| Crystal | Space group | Functional | Theoretical bandgap [eV] |
|---|---|---|---|
| Na3AgC4 | C2/m | DFT-r2SCAN | 2.5 |
| hexagonal GdNiAs | P6$_3$/mmc, No. 194 | DFT-PBE | 0.0 |
| Pb2ZnF6 | R-3 | DFT-HSE06 | 5.9 |
| rhombohedral RbLuO$_2$ | R$\bar{3}$m, No. 166 | G0W0 with spin-orbit coupling | 5.6 |